Computed values

| Crystal | Symmetry | Theory | Bulk modulus B0 [GPa] |
|---|---|---|---|
| ordered Zr₀.₅Ti₀.₅N | P6₃/mmc | r²SCAN | 260 |
| Mo₃P₄O₁₄ | P1 | r2SCAN+U | 65 |